DFT results

With r2SCAN+rVV10, we obtain for orthorhombic SrSnO₃(001) on top of cubic Ge(110), lattice match 2 a work of separation of 1.68 J/m², a shortest distance across of 1.82 Å and an interface dipole of -0.768 eV.
With r2SCAN+rVV10, we obtain for a film of Hf(0001) on fluorite-structured ThO₂(111) a spacing of 1.37 Å.
With DFT-r2SCAN, we obtain for C14 WBe₂ a volume of 10.4 Å³ per atom.
With r2SCAN+rVV10, we obtain for hexagonal NbN(101̄1) on top of cubic MgAl₂O₄(110), lattice match 2 a shortest distance across of 1.96 Å and an interface dipole of 0.422 eV.
With DFT-r2SCAN, we obtain for SiGe(110) covered by Mg an interface energy of 0.504 J/m².
Calculations on tetragonal Mo₂N(100) on top of orthorhombic AgCuS(010) with r2SCAN+rVV10 (remark: this method failed a lab check: work of separation) yield a work of separation of 1.93 J/m².
With r2SCAN+rVV10 with HSE06 band edges, we obtain for orthorhombic ZrSi(010) on a cubic CdSe(100) substrate (remark: this method failed a lab check: a barrier's change between two metals on one substrate) an electron barrier of 0.251 eV and a hole barrier of 1.14 eV.
Calculations on cubic ZnSe(110) on cubic Rb₂Se(110) with r2SCAN+rVV10 with HSE06 band edges yield a valence offset (film less substrate) of 0.257 eV and a conduction offset (film less substrate) of -0.0324 eV.
With r2SCAN+rVV10, we obtain for cubic NiSi₂(111) on top of cubic C(100), lattice match 4 a shortest distance across of 1.85 Å.
With r2SCAN+rVV10 with HSE06 band edges, we obtain for Pbam Ru5Si3(100) on P-3m1 MgBr2(0001) (remark: this method failed a lab check: a barrier's change between two metals on one substrate) an electron barrier of 1.01 eV and a hole barrier of 4.45 eV.
Calculations on cubic RbCl(100) on cubic CsPbF₃(110), lattice match 2 with r2SCAN+rVV10 with HSE06 band edges yield a valence offset (film less substrate) of -2.29 eV and a conduction offset (film less substrate) of 1.24 eV.
With r2SCAN+rVV10, we obtain for Fm-3m KF(100) on P63/mmc BN(0001) a work of separation of 0.269 J/m², a shortest distance across of 3.18 Å and an interface dipole of 0.0122 eV.
Calculations on cubic HfC(100) on top of orthorhombic AlGaN₂(100) [wurtzite (11-20)], lattice match 2 with r2SCAN+rVV10 (remark: this method failed a lab check: work of separation) yield a work of separation of 1.37 J/m².
With r2SCAN+rVV10, we obtain for orthorhombic YAlO₃(100) on top of monoclinic Zn₃Mo₂O₉(001) a work of separation of 1.41 J/m², a shortest distance across of 1.89 Å and an interface dipole of -0.369 eV.
Calculations on the InAs₀.₈₇₅Sb₀.₁₂₅/AlAs₀.₅Sb₀.₅ heterojunction on a (001) GaSb substrate with HSE06+SOC yield an electron barrier from the first layer into the second of 1.05 eV, a hole barrier from the first layer into the second of 0.133 eV, a calculated first layer's gap of 0.135 eV and a calculated second layer's gap of 1.32 eV.
With r2SCAN+rVV10, we obtain for cubic NaF(100) on top of monoclinic Zn₃Mo₂O₉(101), lattice match 2 a work of separation of 0.461 J/m², a shortest distance across of 1.99 Å and an interface dipole of -1.05 eV.